Rh3Se8 in contact with 4H-SiC(0001) was studied in r2SCAN with HSE06 band edges (remark: this method failed its lab check), where its n-type SBH equals 0.74 eV and its p-type SBH equals 2.40 eV.
Within r2SCAN+rVV10 with HSE06 band edges, the rhombohedral InGaZnO4(11-20)/hexagonal BN(0001) heterointerface is found to have a VBO (film relative to the substrate) of -0.22 eV and a CBO (film relative to the substrate) of -2.75 eV.